DFT results

Compound; Space group; System; Method; Remark; Result
amorphous In-Zn oxide (In:Zn = 1:2); -; "O atom (of a hydroxyl; neighbours In at 2.24 Å (which has 6 O), In at 2.26 Å (6 O), In at 2.28 Å (3 O); H at 1.005 Å; 1.0 Å from the defect) at interstitial H (charge -1; as a hydroxyl; nearest metals In at 2.6 Å, Zn at 2.7 Å, In at 2.8 Å, Zn at 2.8 Å and Zn at 2.9 Å)"; HSE06 on r2SCAN geometries; "such values missed their lab check; a learned potential made the glass; metals trap two of the electrons, and in HSE06 such forms are almost never as stable as charge +1; includes a lasting rearrangement of the glass"; "¹⁷O NMR quadrupolar coupling parameter C_Q -4.06 MHz; electric-field-gradient (EFG) asymmetry η 0.27"
amorphous hydrogenated silicon carbide (a-SiC:H) containing 42 at.% hydrogen (Si40C44H60 model); -; one H2 molecule, most stable site in a single supercell, center 2.37 Å from the nearest unperturbed host atom, shortest guest–host distance d(H–H) = 2.32 Å; r2SCAN on r2SCAN+rVV10 geometries; "not checked against measurements; the glass is a bond-switching model"; gas insertion energy E_ins (w.r.t. the free gas, negative for binding) -0.02 eV
non-crystalline Ta2O5 with 4.7 surface OH groups per square nanometer; -; reaction Ru(EtCp)(dmpd) → Ru(EtCp)* + dmpd* (Ru(EtCp)(dmpd) = (2,4-dimethylpentadienyl)(ethylcyclopentadienyl)ruthenium), 1.27 nm² surface unit cell, gas-phase pressure of 10 Pa; transition-state theory on ωB97M-V//r2SCAN+rVV10; "r2SCAN+rVV10 missed its lab check on sticking probabilities; a lower path may exist; one patch of a glass that a learned potential made; the product can fall back, so it assumes a further step that takes 1 s; the slab has a lower form; with estimated vibrations"; "log10 of the net rate per site in s⁻¹ at 150 °C, for this reaction in the absence of competing ones -30.6; log10 of the net rate per site in s⁻¹ at 250 °C, for this reaction in the absence of competing ones -25.3; log10 of the net rate per site in s⁻¹ at 350 °C, for this reaction in the absence of competing ones -23.4; log10 of the net rate per site in s⁻¹ at 450 °C, for this reaction in the absence of competing ones -22.1"
Si(100)-(2×1):Cl with one Cl per dimer Si atom; -; one impact of a neutral 15 eV Ar atom, incident along the normal, aimed at a point 0.1 Å from the middle of the widest gap between the top atoms, on a line that passes 1.90 Å from Si 1.2 Å below the top and 0.15 Å from Si 2.5 Å below the top, slab at 0 K, depths below the host's highest atom, negative above it; r2SCAN molecular dynamics; one trajectory, not a mean; "nearest-neighbor distance of the projectile at t = 48.4 fs 2.78 Å; nearest-neighbor distance of the projectile at t = 56.6 fs 2.42 Å; nearest-neighbor distance of the projectile at t = 71.4 fs 1.88 Å; nearest-neighbor distance of the projectile at t = 146.4 fs 3.04 Å; nearest-neighbor distance of the projectile at t = 314.4 fs 2.47 Å; nearest-neighbor distance of the projectile at t = 434.4 fs 3.23 Å"
aqueous equilibrium [Al(SO4)(H2O)5]⁺ + SO4²⁻ ⇌ [Al(SO4)2(H2O)4]⁻ + H2O; -; ligand, in any protonation state: sulfate; DLPNO-CCSD(T)/CBS//B3LYP-D4 plus ωB97M-V/SMD solvation with no outer waters; "the same calculation in ωB97M-V/SMD missed its lab check; the method's mean absolute error on like measurements is 9.5 log units"; decadic logarithm of the complexation constant at 25 °C 14.1
Ti(cyclo[CCHCHCHCHCH])(C6H6) adsorbed on Si-terminated C54-TiSi2(111); -; -; r2SCAN+rVV10//rev-vdW-DF2; the same calculation in rev-vdW-DF2 missed its lab check; energy of formation from Ti(s), CH4(g) and H2(g) 12.97 eV
a-SiO2 with 4.1 F/nm²; -; "etch step (*O)2SiF2 + Cl(g) → (*O)SiClF2 + *O• (Cl• breaking the Si-O back bond, from the Si side; once the site has reacted with 1 HF), Si site with initial d(Si–F) = 1.56, 1.57 Å and d(Si–O) = 1.60, 1.60 Å, 1.45 nm² supercell"; transition-state theory on RPBE//r2SCAN+rVV10; "r2SCAN+rVV10 missed its lab check on barriers; one patch of a glass that a learned potential made; one site of one small amorphous model; semilocal DFT tends to lower or remove radicals' barriers; the surface is metastable, as it has a lower form; without the halogen atom's spin-orbit coupling"; "log10(rate/s⁻¹) per free site, from the gas at 1 Torr and 25 °C -18.0; log10(rate/s⁻¹) per free site, from the gas at 1 Torr and 250 °C -8.7; log10(rate/s⁻¹) per free site, from the gas at 1 Torr and 600 °C -3.7"
gaseous NHF; -; name: fluorohydridonitrogen; r2SCAN-D4//ωB97X-D3(BJ); not checked against measurements; "IP_vert 12.13 eV; vertical first electron affinity 0.25 eV; AEA to a weakly bound anionic complex of fragments 1.14 eV; VDE (fragmented anion, loosely held together) 3.69 eV"
aluminum and tantalum co-doped HfO2, antipolar orthorhombic phase (Pbca), at 6.25% and 6.25% of cation sites, respectively; -; fully relaxed, single Hf28Al2Ta2O64 SQS; HSE06 on r2SCAN+rVV10 geometries; not checked against measurements; "top of the occupied states relative to that of the polar Pca2_1 phase, anion-aligned -0.06 eV; conduction band minimum relative to that of the polar Pca21 phase (aligned at the anions) -0.15 eV"
cubic Mo (molybdenum); Im-3m; Sc_Mo at the (112) CTB; RPBE on r2SCAN geometries; not checked against measurements; E_seg at the site nearest the fault plane, negative for binding 0.001 eV
monoclinic InGaZnO4 (indium gallium zinc oxide); P2/m; interstitial O next to antisite Ga on the Zn sublattice, Ga and Zn ordered in rows, charge 0, spin 1/2, about C1 symmetry, nucleus: O with 2 Ga at 1.82 to 1.88 Å and 1 Zn at 2.05 Å, 2.42 Å from the atom with the most spin; DD-PBE0 on HSE06 geometries; this charge is never the stable one; "¹⁷O hyperfine coupling (Axx + Ayy + Azz)/3 -23.5 MHz; anisotropic part b of the ¹⁷O hyperfine interaction (A∥ = a_iso + 2b) -5.70 MHz; ¹⁷O NQCC 4.14 MHz; Voronoi spin population of the atom 0.032 electrons"
zinc-blende aluminum monophosphide; F-43m; Al-site As; HSE06 hybrid DFT; -; "As–P nearest-neighbour bond length for charge +2 2.36 Å; off-center displacement of As (charge state +2) 0.02 Å; As–P nearest-neighbour bond length for charge +1 2.40 Å; off-center displacement of As (charge state +1) 0.03 Å"